Computed values

HSE06 run on (100) Al4GaN5 surface in I-4, 13.9 Å thin film finished: calculated band gap = 1.98 eV